Simulation summary

Al₃Hf (space group I4/mmm), free-standing (101) nanofilm (thickness 1.88 nm), D022, 21 layers thick, both faces Al-terminated, termination plane 0.90 Å over the next Al layer, T = 300 K, conduction along [010], decomposed within atom-centred spheres; r²SCAN (remark: partly reconstructed from the ideal cut); share of the ballistic conductance (layer 7 from the top, Hf) 14.1 %; share of the ballistic conductance (layer 8 from the top, Al) 1.6 %; share of the ballistic conductance (layer 9 from the top, Al) 1.6 %; share of the ballistic conductance (layer 10 from the top, Al) 1.4 %; share of the ballistic conductance (layer 11 from the top, Hf) 15.0 %
NbSi₂ (space group P6₂22), free-standing (101̄1) nanofilm (thickness 1.13 nm), 29 atomic planes, both surfaces truncated at the Si plane 0.67 Å above the next Si plane, current in the [12̄10] direction at 300 K, site-projected within atomic spheres; r²SCAN (remark: partly reconstructed from the ideal cut); share of the ballistic conductance (layer 19 from the top, Si) 0.6 %; share of the ballistic conductance (layer 20 from the top, Si) 0.8 %; share of the ballistic conductance (layer 21 from the top, Si) 0.7 %; share of the ballistic conductance (layer 22 from the top, Si) 0.9 %; share of the ballistic conductance (layer 23 from the top, Nb) 8.0 %; share of the ballistic conductance (layer 24 from the top, Nb) 16.4 %
ZrN (space group Fm3̄m), free-standing (100) nanofilm (thickness 2.98 nm), 13-layer slab at 300 K, current in the [011] direction, from site projections within atomic spheres; r²SCAN; share of the ballistic conductance (layer 1 from the top, Zr/N) 7.2 %; share of the ballistic conductance (layer 2 from the top, Zr/N) 8.5 %; share of the ballistic conductance (layer 3 from the top, Zr/N) 7.4 %; share of the ballistic conductance (layer 4 from the top, Zr/N) 7.7 %; share of the ballistic conductance (layer 5 from the top, Zr/N) 7.7 %; share of the ballistic conductance (layer 6 from the top, Zr/N) 7.6 %
NbP (space group I4₁md), free-standing (100) nanofilm (thickness 0.67 nm), 4 atomic planes, ordered array of 2.6 N adatoms per nm² on the upper surface, at 300 K, current flow in the [010] direction, resolved by projecting onto atom-centered spheres; r²SCAN (remark: magnetic here, unlike the bulk, perhaps spuriously; functionals differ widely on its moments); share of the ballistic conductance (on the adsorbed N) 2.5 %; share of the ballistic conductance (layer 1 from the top, Nb/P) 30.6 %; share of the ballistic conductance (layer 2 from the top, Nb/P) 17.0 %; share of the ballistic conductance (layer 3 from the top, Nb/P) 20.0 %; share of the ballistic conductance (layer 4 from the top, Nb/P) 29.9 %
TiSi₂ (space group Fddd), free-standing (010) nanofilm (thickness 1.24 nm), a the shortest and c the longest lattice parameter, 18-atomic-layer film, Si-terminated top and bottom by a cut 0.72 Å above the next Ti layer, N coverage of 4.9 atoms/nm² as an ordered layer on the top face, temperature 300 K, transport direction [100], partitioned by atomic-sphere projection; r²SCAN (remark: partly reconstructed from the ideal cut); share of the ballistic conductance (layer 6 from the top, Si) 1.5 %; share of the ballistic conductance (layer 7 from the top, Si) 1.4 %; share of the ballistic conductance (layer 8 from the top, Ti) 10.9 %; share of the ballistic conductance (layer 9 from the top, Si) 1.5 %; share of the ballistic conductance (layer 10 from the top, Si) 1.3 %; share of the ballistic conductance (layer 11 from the top, Ti) 12.9 %
Ti (space group P63/mmc), free-standing 2.9 nm thick (10-11) film, 26 atomic layers, both faces Ti-terminated and cut 0.37 Å above the next layer, 300 K, current along [1-210], by projection on atomic spheres; r²SCAN (remark: magnetic here, unlike the bulk, perhaps spuriously; functionals differ widely on its moments); share of the ballistic conductance (layer 1 from the top) 3.2 %; share of the ballistic conductance (layer 2 from the top) 4.1 %; share of the ballistic conductance (layer 3 from the top) 3.0 %; share of the ballistic conductance (layer 4 from the top) 3.1 %; share of the ballistic conductance (layer 5 from the top) 3.8 %; share of the ballistic conductance (layer 6 from the top) 3.9 %
Cu₂Al₃ (space group P3̄m1), free-standing (0001) nanofilm (thickness 1 nm), 10-atomic-layer slab, Al-terminated on both sides, unrelaxed spacing of 0.95 Å to the subsurface Cu layer, T = 300 K, transport along [112̄0], projected onto atomic spheres; r²SCAN; share of the ballistic conductance (layer 1 from the top, Al) 9.6 %; share of the ballistic conductance (layer 2 from the top, Cu) 15.6 %; share of the ballistic conductance (layer 3 from the top, Al) 5.0 %; share of the ballistic conductance (layer 4 from the top, Cu) 14.6 %; share of the ballistic conductance (layer 5 from the top, Al) 5.2 %
Co (space group Fm3̄m), free-standing (110) nanofilm (thickness 1.84 nm), 15-layer slab at 300 K, current in the [11̄0] direction, from site projections within atomic spheres; GGA-PBEsol (remark: a lower magnetic state may have been missed); share of the ballistic conductance (layer 7 from the top) 7.2 %; share of the ballistic conductance (layer 8 from the top) 6.8 %; share of the ballistic conductance (layer 9 from the top) 7.2 %; share of the ballistic conductance (layer 10 from the top) 6.8 %; share of the ballistic conductance (layer 11 from the top) 6.8 %; share of the ballistic conductance (layer 12 from the top) 6.3 %